First-principles data

According to r2SCAN, NbTh2B6C3 (space group P6/mmm) has a states at Fermi level with spin-orbit coupling of 0.23 per eV per atom.